| Compound | Symmetry | Method | Bulk modulus K [GPa] | lab value |
|---|---|---|---|---|
| MgInGaTe$_{2}$Se$_{2}$ | P1 | r²SCAN+rVV10 | 33 | - |
| Pb$_{4}$Bi$_{3}$Fe$_{2}$Cr$_{3}$O$_{16}$ | Cm | r²SCAN+U | 78 | - |
| TlCu$_{3}$S$_{2}$ | P2$_{1}$/c | r2SCAN | 48 | - |
| SnNbO4 | Cm | r²SCAN+rVV10 | 161 | - |
| AgZn$_{2}$InS$_{4}$ | I$\bar{4}$2m | r2SCAN | 69 | - |
| Au$_{3}$Cr$_{11}$O$_{18}$ | P$\bar{1}$ | r²SCAN+U | 192 | - |
| LuBiS$_{3}$ | Pnma | r2SCAN | 64 | - |
| Li4Be3B3 | Im-3m | r2SCAN | 82 | - |
| Ge$_{2}$Te$_{3}$ | P$\bar{3}$1m | r²SCAN+rVV10 | 32 | - |
| zinc-blende cadmium telluride | F$\bar{4}$3m | r²SCAN+rVV10 | 42 | bulk modulus = 42.1 GPa |
| Fe2Ga3N5 | I-4m2 | PBEsol | 222 | - |
| Ti$_{6}$Nb$_{2}$CN$_{7}$ | R$\bar{3}$m | r2SCAN | 297 | - |
| Nb6Bi2O | P-4m2 | r²SCAN+rVV10 | 170 | - |
| SrIn | Fdd2 | r2SCAN | 30 | - |
| LiMgAs | F$\bar{4}$3m | r2SCAN | 47 | - |
| InMoS$_{2}$ | R$\bar{3}$m | r²SCAN+rVV10 | 51 | - |